RuCl2(CO)3 adsorbed on Al-precovered Ru(0001) with 13.2 Al atoms per nm² (A = 1.59 nm²) was studied in optB88-vdW//rev-vdW-DF2 (remark: the same calculation in rev-vdW-DF2 missed its lab check on clean surfaces; an adsorbed state may be short-lived; it may split as it lands; the search may have missed a lower arrangement of the layer), where its E_ads (negative if bound) equals -3.90 eV. NiCl2(ads) on (Ni,Si)-terminated NiSi(111) with CH3(ads) already present at 5.2 nm⁻² (A = 1.16 nm²) was studied in rev-vdW-DF2 (remark: this method missed its lab check on clean surfaces; the layer rearranges into a higher form than its reference, and a lower one may exist; it may split as it lands), where its E_ads (negative if bound) equals -3.24 eV and its change in adsorption energy relative to the clean surface (positive = weaker binding) equals 0.90 eV. Ru(dmbd)(CO)3 adsorbed on Al-terminated RuAl(100) precovered with 16.1 H per nm² (1.61 nm² cell, dmbd: 2,3-dimethylbutadiene) was studied in r2SCAN+rVV10//rev-vdW-DF2 (remark: the same calculation in rev-vdW-DF2 missed its lab check on clean surfaces), where its E_ads (negative if bound) equals -2.81 eV and its change in adsorption energy relative to the clean surface (positive = weaker binding) equals -1.57 eV. Within rev-vdW-DF2, CH3COOH(ads) on clean Ni(100) (molecular adsorption, coverage 1.04 nm⁻²) (remark: the same calculation in r2SCAN+rVV10 missed its lab check) is found to have an adsorption energy E_ads (negative = exothermic) of -0.83 eV. Mo(N(CH3)2)4 adsorbed on Mo(110) precovered with 14.3 Zn per nm² (A = 1.75 nm²) was studied in RPBE//rev-vdW-DF2 (remark: the same calculation in rev-vdW-DF2 missed its lab check on clean surfaces), where its E_ads (negative if bound) equals -0.12 eV. SiCl4 on Ru/Si-terminated RuSi(110) (CsCl type) with 14.4 Si/nm² precoverage (A = 0.97 nm²) was studied in rev-vdW-DF2 (remark: this method missed its lab check on clean surfaces), where its E_ads (negative if bound) equals -0.42 eV and its change in adsorption energy relative to the clean surface (positive = weaker binding) equals -0.01 eV. Within HSE06-D3//r2SCAN+rVV10, trisilylamine adsorbed on α-cristobalite SiO2(101) with 4.9 F per nm² (molecular adsorption, coverage 0.61 nm⁻²) (remark: not checked against measurements) is found to have an adsorption energy E_ads (negative = exothermic) of -0.51 eV. atomic Cl adsorbed on IrSi(011) (indexed with b < a < c, Si termination) pre-dosed to 5.1 OH per nm² (A = 1.57 nm²) was studied in r2SCAN+rVV10//rev-vdW-DF2 (remark: the same calculation in rev-vdW-DF2 missed its lab check on clean surfaces), where its E_ads (negative if bound) equals -2.89 eV and its change in adsorption energy relative to the clean surface (positive = weaker binding) equals 0.91 eV.